First-principles data

We ran r2SCAN+rVV10 on rescaled rev-vdW-DF2 geometries on inward migration of phosphorus at the stepped (101̄5) surface of ruthenium (1.0 phosphorus atoms per square nanometre, from its most stable site on the surface to its most stable site 2.15 to 4.3 Å down) (remark: not checked against measurements; a lower route may have been missed) and found that its overall electronic energy barrier (w/o ZPVE) is 6.53 eV.

When the (Al_Si + Sn_Si) complex in alpha-quartz SiO₂ (spin magnetic moments of 1 and 0 μB in charge states 0 and -1, respectively) is calculated with HSE06 (remark: the pair isn't bound at some charges; such values missed their lab check), the photoluminescence linewidth at 0 K for recombination of a conduction-band electron with the defect in charge state 0 is 0.65 eV.

We ran transition-state theory on r2SCAN+rVV10 with RPBE's prefactor on a lone Cl ad-atom on Ni(100) (remark: this method missed its lab check on barriers) and found that its surface-diffusion hop rate per path, lowest-barrier direction, 25 °C is 1.3e+07 s⁻¹, its surface-diffusion hop rate per path, lowest-barrier direction, 100 °C is 1.3e+08 s⁻¹, its surface-diffusion hop rate per path, lowest-barrier direction, 250 °C is 1.9e+09 s⁻¹ and its surface-diffusion hop rate per path, lowest-barrier direction, 400 °C is 8.4e+09 s⁻¹.

We ran PBEsol on a 3-atom Fe cluster on bare GaAs(110) (unreacted with the surface) (remark: the same calculation in r2SCAN+rVV10 missed its lab check; an atom lies within the surface; rests on an intact structure that is metastable against reacting with the surface; its magnetic state differs between methods) and found that its E(heaped or upright) − E(flat-lying) is 1.17 eV.